DFT results

WPt2Ni (No. 139) was studied in HISS, where its elastic constant C13 equals 253.4 GPa, its elastic constant C33 equals 487.9 GPa, its elastic constant C44 equals 175.8 GPa, its Poisson's ratio (Hill average) equals 0.315, its longitudinal speed of sound in a polycrystal equals 5.168 km/s and its transverse speed of sound in a polycrystal equals 2.686 km/s.
ordered In0.5Al0.5BP2 (No. 25) (at p = 2.5 GPa) was studied in evGW0@PBEsol, where its calculated smallest direct gap equals 1.093 eV.